## BaAu11Zn (C2/m), In substituting for Au (next to 8 Au and 2 Zn), 9.09% In
DFT-r2SCAN results
lattice constant a: 5.577 Å
lattice constant b: 12.62 Å
lattice constant c: 7.792 Å
mean distance from the doped site to its 10 nearest neighbours: 2.818 Å
change in volume per atom: 2.263 %

## V₇Zn (R3̄m)
DFT-r2SCAN results
lattice constant a: 8.541 Å
lattice constant c: 10.11 Å

## Sc₂TaC₂ (C2/c)
DFT-r2SCAN results
lattice constant a: 5.585 Å
lattice constant b: 9.773 Å
lattice constant c: 5.601 Å
density: 6.727 g/cm³
mean distance to the nearest neighbour: 2.179 Å
β of the conventional cell: 107.8 °

## RbInW2O8 (P-3m1), P substituting for O (1-fold site), 4.17% P
DFT-r2SCAN results
lattice constant a: 5.891 Å
lattice constant c: 7.615 Å
mean distance from the doped site to its nearest neighbour: 2.296 Å
change in volume per atom: 1.041 %